First-principles data

| crystal | space group | method | net magnetic moment [μB per atom] |
|---|---|---|---|
| H3SCl | R3m | r2SCAN+D4 | 0.00 |